Crystal  System  Functional  Shortest nonbonded distance from adsorbate Ni to surface H [Å]
NiCp2 adsorbed on Si(111), with one H on each top Si atom  intact molecule, surface coverage 0.87 nm^-2  r2SCAN+rVV10  3.24